Computed values

formula & system & method & remark & result \\
\hline
H transfer from adsorbed CH₃CH₂I to the surface, leaving adsorbed CH₃CHI, on Ir(111) already bearing 1.9 MeCp ligands per square nanometer & 1.61 nm² cell & harmonic transition-state theory on optB88-vdW//rev-vdW-DF2 & the same calculation in rev-vdW-DF2 missed its lab check on clean surfaces' barriers; the barrier may be too high, as the path starts above the reactants' lowest state & log10(k_f/s⁻¹) at 200 °C 1.3; log10(k_f/s⁻¹) at 300 °C 3.2; log10(k_f/s⁻¹) at 400 °C 4.6; log10 of the backward rate constant in site⁻¹ s⁻¹ at 300 °C and unit coverages 2.2 \\
the reaction MoH2Cp2* + H* → MoH2(Cp)* + CpH* on Mo(111) & - & harmonic transition-state theory on RPBE//rev-vdW-DF2 & an adsorbate's ring lies on the surface, and has nearly left its metal; the saddle is only one stage's, and another may be higher; the barrier may be far too high, as the path may not begin at the reactant's lowest pose; DFT didn't follow the whole path & log10 k_fwd (s⁻¹ per site, unit coverages) at 200 °C -6.0; log10 k_fwd (s⁻¹ per site, unit coverages) at 300 °C -2.7; log10 k_fwd (s⁻¹ per site, unit coverages) at 400 °C -0.3 \\
Ru(chd)(CO)* → Ru(CO)* + chd* on Ru(10-15) & chd: 1,3-cyclohexadiene & harmonic transition-state theory on RPBE//rev-vdW-DF2 & an adsorbate's ring lies on the surface, and has nearly left its metal & log10(k_f/s⁻¹) at 200 °C 7.7; log10(k_f/s⁻¹) at 300 °C 8.8; log10(k_f/s⁻¹) at 400 °C 9.6 \\